one Pt atom filling a single Ir vacancy 3.5 Å beneath the Si-terminated (011) facet of IrSi, axes b < a < c by RPBE on rescaled rev-vdW-DF2 geometries (remark: the same calculation in rev-vdW-DF2 missed its lab check on pure metals) => substitution energy (Pt taken from solid Pt, Ir returned to solid Ir) -0.28 eV
m-ZrO2(-111) hydroxylated with 4.5 bridging OH nm⁻², inhibitor layer of butylphosphonic acid (bound by BuPO3H2 + OH* → PC4H10O3* + H2O), 1.33 nm² cell by HSE06-D3(BJ)//r²SCAN+rVV10 (remark: r2SCAN+rVV10 missed its lab check on layers' densities and losses) => saturation coverage (until sites run out or further molecules gain over 1.0 eV less than the first) 4.5 molecules per nm²
vacuum-separated HfO2 (110) slab containing 6 cation planes and constructed from the tetragonal structure (space group P42/nmc), indexed on a 3.6 × 3.6 × 5.2 Å cell, with 2 H2O taken up on each face per 26 Å² cell by HSE06 on r²SCAN+rVV10 geometries (remark: not checked against measurements; it may have no barrier to the lower form; sensitive to the arrangement of H; only metastable; the k-mesh can miss a band edge) => ionisation energy (mean of both faces) 6.62 eV, electron affinity (mean of both faces) 0.70 eV, calculated band gap (counting any surface states) 5.92 eV
(110)-cut slab of B1-ZnO (Fm-3m) with 16 cationic layers and vacuum on both sides, bare by r²SCAN+rVV10 (remark: not checked against measurements) => spacing between cation layers 1 and 2 (counted from the surface, mean of both faces) 1.289 Å, spacing between cation layers 2 and 3 (counted from the surface, mean of both faces) 1.638 Å, spacing between cation layers 3 and 4 (counted from the surface, mean of both faces) 1.450 Å, spacing between cation layers 4 and 5 (counted from the surface, mean of both faces) 1.533 Å, spacing between cation layers 5 and 6 (counted from the surface, mean of both faces) 1.492 Å, spacing between cation layers 6 and 7 (counted from the surface, mean of both faces) 1.512 Å
α-cristobalite SiO2(101) with a surface fluorine density of 4.9 nm⁻², etch step (*O)3SiF + FNO(g) → (*O)2SiF2 + *ONO (FNO breaking the Si-O back bond), 1.63 nm² cell by transition-state theory on HSE06-D3(BJ)//r²SCAN+rVV10 (remark: r2SCAN+rVV10 missed its lab check on barriers; a lower path may exist) => log10 of the rate of crossing the barrier in s⁻¹ (from the gas at 1 Torr, per free site, 25 °C) -8.8, log10 of the rate of crossing the barrier in s⁻¹ (from the gas at 1 Torr, per free site, 250 °C) -4.5, log10 of the rate of crossing the barrier in s⁻¹ (from the gas at 1 Torr, per free site, 600 °C) -2.0, log10 of the rate constant of crossing the barrier in s⁻¹ (from the adsorbed state, 25 °C) -0.9, log10 of the rate constant of crossing the barrier in s⁻¹ (from the adsorbed state, 250 °C) 4.2
Fe_Mo point defect in suspended monolayer 2H-MoS2 by rev-vdW-DF2 (remark: such values missed their lab check) => transition level above valence band (+2/+1) -0.45 eV, transition level below conduction band (+2/+1) 2.18 eV, transition level relative to the vacuum level (+2/+1) -6.61 eV, transition level above valence band (+1/0) 0.46 eV, transition level below conduction band (+1/0) 1.26 eV, transition level relative to the vacuum level (+1/0) -5.70 eV
amorphous phase of In-Ga-Zn-O with 1:3:6 cation stoichiometry, In atom (bonded to 6 O at 2.10 to 2.34 Å), defect-free, quenched sample 1 by LAK on r²SCAN geometries (remark: such values missed their lab check, which had only other elements; a learned potential made the glass) => quadrupole coupling C_Q of ¹¹⁵In -162 MHz
a-InGaZnO4 (cooling rate 270 K/ps), Ga atom (bonded to 4 O; 3.46 Å from the defect) at interstitial H (charge -1; as H on metal; nearest metals Zn at 1.7 Å, In at 1.9 Å, Ga at 2.9 Å, In at 3.1 Å and Ga at 3.5 Å) by LAK on r²SCAN geometries (remark: such values missed their lab check; a learned potential made the glass; usually not the lowest form at this charge; includes a lasting rearrangement of the glass) => quadrupole coupling C_Q of ⁷¹Ga -15.6 MHz
the Al adatom on Al-terminated D513 Cu2Al3(0001), ideal cut by RPBE (remark: the same calculation in r2SCAN missed its lab check on pure metals' adatoms; another, rearranged cut of this plane is lower; this ideal face wouldn't be stable in equilibrium) => migration barrier 0.78 eV
4H-SiC (P63mc, hexagonal), Ti dopant on a Si site, in its lowest form at each charge by DD-r²SCAN (remark: not checked against measurements) => relaxation volume (charge 0) 5.2 Å³, slope of the formation energy with tensile biaxial strain in the (001) plane (charge 0) -171 meV/%, slope of the formation energy with tensile strain under uniaxial stress along [100] (charge 0) -68 meV/%
the gas-phase dissociation MoEt → Mo + C2H5 by B2GP-PLYP-D3(BJ)//ωB97X-D3(BJ) (remark: not checked against measurements) => bond dissociation energy at 0 K 1.92 eV
Ga2O3 in the amorphous state, Ga atom (bonded to 5 O; 3.09 Å from the defect) at interstitial H (charge -1; as H on metal; nearest metals Ga at 1.6 Å, Ga at 2.3 Å, Ga at 2.6 Å, Ga at 2.7 Å and Ga at 3.1 Å) by r2SCAN meta-GGA (remark: not checked against measurements; a learned potential made the glass; usually not the lowest form at this charge; includes a lasting rearrangement of the glass; without the cell's charged background, about 0.2 eV higher per unit of positive charge; with the core hole its sign may differ) => initial-state Ga 1s binding-energy shift (relative to its element's mean in the defect-free film) 0.38 eV, initial-state Ga 1s binding-energy shift (relative to the same atom without the defect) -0.15 eV